Compound & Space group & Functional & Remark & Result \\
\hline
Ag$_{3}$IF$_{3}$ & C2/m & r2SCAN & - & Fermi-level DOS including spin-orbit effects 0.68 per eV per atom \\
Mg(AsF6)2 & P-1 & r2SCAN+rVV10 & - & elastic shear modulus 20.4 GPa; Young's modulus 48.8 GPa; negative ratio of transverse to axial strain 0.20; mass density 3.80 g/cm³; bulk modulus under hydrostatic loading 24.8 GPa; universal elastic anisotropy (A$_{U}$) 0.68 \\
BeNa$_{2}$SiS$_{4}$ & I-4 & HSE06 & - & calculated direct band gap 4.86 eV; bandgap calculated with spin–orbit coupling (SOC) 4.86 eV \\
lead bismuth sulfide (Pb$_{3}$Bi$_{2}$S$_{6}$) & C2/m & r2SCAN+rVV10 & - & m$_{e}$*[010] 0.13 m_0; m$_{e}$* along a 0.21 m_0 \\
Ag3InGa2Se6 & I-4 & HSE06 & - & calculated electronic band gap 1.3 eV \\
lanthanum yttrium sulfide (La$_{4}$YS$_{7}$) & Cm & r2SCAN+rVV10 & - & DOS at the Fermi level 0.14 per eV per atom \\
Zr5Zn2 & C2/c & r2SCAN & - & E$_{form}$ -0.1 eV/atom \\
silver mercury selenide (AgHgSe) & C2/m & r2SCAN+rVV10 & - & V$_{zz}$(Ag) -18.0 ×10²¹ V/m²; EFG asymmetry (Ag) 0.14; V$_{zz}$(Se) 12.8 ×10²¹ V/m²; EFG asymmetry (Se) 0.73 \\
barium tantalum fluoride (BaTa$_{2}$F$_{12}$) & P1 & r2SCAN & - & Ba 5p PDOS per atom integrated over occupied states 6.0; barycentre of the filled part of the Ba 5p band referenced to the valence band edge E$_{v}$ -8.30 eV; Ta 5d PDOS per atom integrated over occupied states 2.0; barycentre of the filled part of the Ta 5d band referenced to the valence band edge E$_{v}$ -3.15 eV; F 2p PDOS per atom integrated over occupied states 5.5; barycentre of the filled part of the F 2p band referenced to the valence band edge E$_{v}$ -1.62 eV \\
Ni3P2Se8 & P-3m1 & r2SCAN + SOC & - & SOC-induced valence-band spin splitting 0.00 meV; valence-band spin-splitting strength α$_{v}$ 0.00 eV Å; conduction-electron spin splitting 0.00 meV; conduction-band spin-splitting coefficient α 0.00 eV Å \\
rubidium barium zinc fluoride (Rb$_{3}$BaZn$_{2}$F$_{9}$) & P-3m1 & r2SCAN & - & m$_{e}$* 0.52 m_0 \\
intermetallic ScRh$_{6}$Ir & Fm-3m & r2SCAN & - & Bader partial charge averaged over Sc sites 1.60 e; Bader partial charge averaged over Rh sites -0.23 e; Bader partial charge averaged over Ir sites -0.24 e \\
intermetallic Ti$_{5}$Ta$_{5}$Nb$_{2}$ & P-1 & r2SCAN & metallic, and in good metals electrons carry most of the heat & bulk-to-shear modulus ratio 3.57; longitudinal sound velocity v$_{L}$ 4.49 km s⁻¹; transverse wave speed c$_{T}$ 2.03 km s⁻¹; average sound velocity 2.29 km s⁻¹; θ$_{Debye}$ 261 K; minimum phonon thermal conductivity 0.70 W/mK \\
Mo$_{3}$CsI$_{3}$Cl$_{4}$ & P-31c & r2SCAN+U+rVV10 & - & Bader partial charge averaged over Cs sites 0.84 e; Bader partial charge averaged over Mo sites 1.04 e; Bader partial charge averaged over I sites -0.56 e; Bader partial charge averaged over Cl sites -0.57 e \\
intermetallic TaMnRuIr & F-43m & r2SCAN & - & R at λ = 450 nm 57 %; R at λ = 550 nm 54 %; R at λ = 633 nm 49 %; R at λ = 650 nm 48 % \\
Ba2MnP2 & Ibam & r2SCAN+rVV10 & - & elastic shear modulus 21.0 GPa; Young's modulus 54.7 GPa; negative ratio of transverse to axial strain 0.30; mass density 4.59 g/cm³; bulk modulus under hydrostatic loading 45.4 GPa; universal elastic anisotropy (A$_{U}$) 0.44 \\